Calculated properties

With r²SCAN+U, we obtain for monoclinic VZrAmEuO6 [Cm] a field gradient Vzz (Zr) of -2.74 ×10²¹ V/m², a field gradient's asymmetry (Zr) of 0.78, a quadrupole coupling size (Zr) of 11.7 MHz, a highest NQR line (Zr) of 3.20 MHz, a field gradient Vzz (V) of 7.52 ×10²¹ V/m² and a field gradient's asymmetry (V) of 0.07.

With r²SCAN+rVV10, we obtain for triclinic C12H13NO4 [P-1] a field gradient Vzz (N) of -8.34 ×10²¹ V/m², a field gradient's asymmetry (N) of 0.36, a quadrupole coupling size (N) of 4.12 MHz and a highest NQR line (N) of 3.47 MHz.

Calculations on tetragonal MgScSi [I4/mmm] with r2SCAN meta-GGA yield a field gradient Vzz (Sc) of 0.47 ×10²¹ V/m², a field gradient's asymmetry (Sc) of 0.00, a quadrupole coupling size (Sc) of 2.51 MHz, a highest NQR line (Sc) of 0.537 MHz, a field gradient Vzz (Mg) of 0.41 ×10²¹ V/m² and a field gradient's asymmetry (Mg) of 0.48.

Calculations on Zr2CoAl3 [P63/mmc] with r2SCAN meta-GGA yield a field gradient Vzz (Zr) of 2.87 ×10²¹ V/m², a field gradient's asymmetry (Zr) of 0.00, a quadrupole coupling size (Zr) of 12.2 MHz, a highest NQR line (Zr) of 3.67 MHz, a field gradient Vzz (Co) of 2.97 ×10²¹ V/m² and a field gradient's asymmetry (Co) of 0.00.

With r²SCAN+rVV10, we obtain for rhombohedral USc3K3Te8 [R-3m] a field gradient Vzz (K) of -1.07 ×10²¹ V/m², a field gradient's asymmetry (K) of 0.49, a quadrupole coupling size (K) of 1.56 MHz, a highest NQR line (K) of 0.808 MHz, a field gradient Vzz (Sc) of -0.47 ×10²¹ V/m² and a field gradient's asymmetry (Sc) of 0.03.

Calculations on hexagonal AuCuRhMg3Y3 [P-6] with r2SCAN meta-GGA yield a field gradient Vzz (Rh) of 11.0 ×10²¹ V/m², a field gradient's asymmetry (Rh) of 0.00, a field gradient Vzz (Cu) of 0.77 ×10²¹ V/m², a field gradient's asymmetry (Cu) of 0.00, a quadrupole coupling size (Cu) of 4.10 MHz and a highest NQR line (Cu) of 2.05 MHz.

With r²SCAN+rVV10, we obtain for monoclinic Na3HBrCl [P21/m] a field gradient Vzz (H) of -0.146 ×10²¹ V/m², a field gradient's asymmetry (H) of 0.85, a quadrupole coupling size (H) of 0.010 MHz, a highest NQR line (H) of 0.010 MHz, a field gradient Vzz (Br) of -1.40 ×10²¹ V/m² and a field gradient's asymmetry (Br) of 0.99.

Calculations on hexagonal CoMnAs [P-62m] with r2SCAN meta-GGA yield a field gradient Vzz (Mn) of -0.97 ×10²¹ V/m², a field gradient's asymmetry (Mn) of 0.97, a quadrupole coupling size (Mn) of 7.72 MHz, a highest NQR line (Mn) of 2.05 MHz, a field gradient Vzz (Co) of -2.37 ×10²¹ V/m² and a field gradient's asymmetry (Co) of 0.79.